First-principles data

monoclinic HfO2, Hf-site Si complexed with Hf-site Ba
functional: r²SCAN
remark: the host may rearrange around Ba_Hf–Si_Hf(+1); a lower state of Ba_Hf–Si_Hf(+1) may be missing; the host may rearrange around Ba_Hf(+1); a lower state of Ba_Hf(+1) may be missing
binding energy (positive if they attract) (Ba_Hf(+1) + Si_Hf(0) → Ba_Hf–Si_Hf(+1)): 2.07 eV

BiRuSbO6 (0001) surface in P-31c, terminated by half a plane of Bi, with 3 O beneath, from the bulk band edges
functional: r²SCAN
ionization potential: 4.0 eV

Si2Se in Cmcm, Se-site N, under the most favorable growth conditions for the defect
functional: r²SCAN+rVV10 with HSE06 band edges
formation energy with Fermi level at valence band top (charge 0): 2.67 eV
formation energy with Fermi level at valence band top (charge -1): 2.72 eV

BiNiSe (100) surface in P2_13, BiSe-terminated, with Ni beneath
functional: r²SCAN
surface energy: 0.5 J/m²

bixbyite Y2O3, native O interstitial complexed with a native O interstitial
functional: PBE0
transition level above valence band (+2/+1): 0.78 eV
transition level above valence band (+1/0): 1.27 eV
transition level above valence band (0/-2): 2.31 eV

BaMg5As4 in P-3m1, Li on Mg's site, site 1b at 0 0 0.5, in the growth that favours it most
functional: r²SCAN with HSE06 band edges
formation energy with Fermi level in mid gap: 0.07 eV

Cu3Sn in Cmcm, (110) surface, ending in Cu over Cu, Sn, Cu and Sn and, on the other side, ending in Cu over Cu, Cu, Cu, Sn, Cu and Sn
functional: r²SCAN
mean surface energy: 1.10 J/m²
mean tensile surface stress averaged over directions: 1.5 N/m

La2Ag2O2TeSe in P4mm, missing O atom
functional: r²SCAN with HSE06 band edges
remark: further charges may be stable
zero phonon line (electron capture at charge +2): 1.19 eV
relaxation energy (electron capture at charge +2): 0.52 eV
mean phonon energy (electron capture at charge +2): 28 meV
lower bound on the Huang Rhys factor (electron capture at charge +2): 18.4
classical barrier to nonradiative capture (electron capture at charge +2): 0.22 eV
emission peak if radiative (electron capture at charge +2): 0.68 eV